| crystal | symmetry | system | theory | valence band maximum below the vacuum level [eV] |
|---|---|---|---|---|
| Cs₂SnBr₄I₂ | I4/mmm | (1 0 1) surface plane, 12.8 Å thin film | DFT (LDA) | 6.10 |
| LiLuTe₂ | R3̄m | (112̄0) surface plane, 10.5 Å thin film | HISS+SOC | 5.21 |
| ZrOTe | P4/nmm | sheet, 1 layer | DFT-PBEsol | 5.06 |
| CsCNSe | Pnma | (010) surface, 6.3 Å film | DFT-r2SCAN | 5.46 |
| W2RuSe4 | P-1 | (100) surface, 13.1 Å film | vdW-DF2 | 5.19 |
| Ag2ClBr | Fmm2 | (010) surface, 5.9 Å film | DFT-PBEsol | 5.90 |
| SrI₂ | R3̄m | 2D slab, 2-layer | r2SCAN+D4 | 7.07 |
| Hf₂ZrS₄Te₂ | C2/m | 2D slab, number of layers: 1 | rVV10 | 5.09 |